Calculated properties

r2SCAN+rVV10 gives olivine-type Ca2SnS4 a net magnetization of 0.0 μ_B/atom. r²SCAN gives MnCu47Sn16 (Cm, #8) an E_f of 0.0 eV per atom. QSGW with the vertex gives CaFe2O4-type BaLa2O4 a vertex-corrected QSGW band gap of 6.06 eV and an E_g^dir (QSGW + vertex) of 6.09 eV. band alignment (HSE06, as a correction to r2SCAN) predicts that the BaNd2CoO5 (013) surface (Immm, #71) (remark: from the mean of two faces 0.4 eV apart; about 0.4 eV more on a face of like energy; 4f levels left out) has a ΔE_c relative to InP (HSE06) of 2.58 eV. r2SCAN+rVV10 predicts that the AgIn3Sb2Te2 (110) surface (Cmm2, #35) has a specific surface energy of 0.5 J m⁻². r²SCAN gives a dilute Ge solute in Nb2V2C3 (C2/m) a solution enthalpy ΔH_sol of germanium of 3.19 eV, an enthalpy of dissolution per Ge atom at saturation of 4.12 eV and a V(cell with one Ge solute) − V(pristine cell) of 10.1 Å^3. r2SCAN+rVV10 predicts that the Ag2HgSiTe4 (101) surface (I-4, #82) has a specific surface energy of 0.3 J m⁻². r²SCAN predicts that Nb3Ir5 (Amm2, #38) (remark: 33% if the elements aren't told apart) has a surface area fraction of the dominant form on the equilibrium crystal shape of 22.6 %. r2SCAN+rVV10, against HSE06's band edges gives interstitial Ni in Ag2SnTe2Se (Cmc21) a donor level below the CBM of 0.04 eV and an energy separation between the deepest defect level and the nearest band edge of 0.04 eV. r2SCAN+rVV10 gives Ti4SnSe8 (P-3m1, #164) (remark: the magnetic order is undecided) a largest local moment of 0.21 μB, a magnetic polarization J of 0.01 T, an abs(P(E_F)) of 2 % and an energy by which FM order is favored over the best competing order of -10 meV per magnetic atom. r²SCAN gives the Hf3AlC (010) surface (Cmcm, #63) an E_vac − E_F of 3.9 eV. r²SCAN gives the (021) surface of Ca3Au3In (Cmcm) an E_vac − E_F of 2.9 eV. r²SCAN gives the Hf6PtAl2 (11-21) surface (P-62m, #189) a specific surface energy of 1.9 J m⁻². r²SCAN predicts that FeCo3Ni3 (R3, #146) has a shear modulus G of 95 GPa and an E-modulus of 247 GPa. r²SCAN gives Ce2NiAl4Ge2 (I4/mmm, #139) a largest local moment of 0.92 μB, a magnetic polarization J of 0.00 T, an abs(P(E_F)) of 0.00 % and an energy by which FM order is favored over the best competing order of -20 meV per magnetic atom. r2SCAN, against HSE06's band edges predicts that Cr(Si) in 2H-SiC (P6_3mc, #186) has a donor level below the CBM of 2.74 eV, an acceptor transition level relative to the valence band maximum of 2.63 eV and an energy separation between the deepest defect level and the nearest band edge of 0.53 eV.